First-principles data

Within r2SCAN, Ta3SiC in Cmcm is found to have a ΔHf of -0.70 eV per atom.
Al5Pt3Ti in Imm2, No. 44 was studied in WC (remark: doubtful: it includes the strain energy of another functional's geometry), where its ΔHf equals -0.79 eV per atom.
Within BEEF-vdW, AlGa7Se7Te in P3m1, No. 156 (remark: doubtful: it includes the strain energy of another functional's geometry) is found to have a ΔHf of -0.56 eV per atom.
Within LDA, AgLaPt4 in F-43m, No. 216 is found to have a ΔHf of -0.70 eV per atom.